First-principles data

Compound & Space group & Case & Theory & Computed band gap Eg [eV] & experiment \\
\hline
trigonal Se & P3₂21 & -2% (0001) biaxial strain & HSE06@PBE & 0.79 & unstrained Se (P3121): band gap = 1.74 eV \\
HfSiO₄ & I4̄m2 & - & DFT-PBEsol & 4.05 & HfSiO4 (amorphous): band gap = 6.0 eV \\